Computed values

[HSEsol] cubic Ca3NbO4 (Pm-3m, No. 221): theoretical energy gap = 0.00 eV
[HSE06@PBE] trigonal Mo4SSe7 (P3m1, No. 156): theoretical energy gap = 1.03 eV